wolframite-type ScTaO4 (space group P2/c) | PBEsol (remark: without LO-TO splitting) | top optical phonon 816 cm-1
PdV2 (space group P4/nmm, No. 129), at 2 GPa | CHGNet 0.3.0 (machine-learned potential) (remark: without LO-TO splitting) | top optical phonon 241 cm-1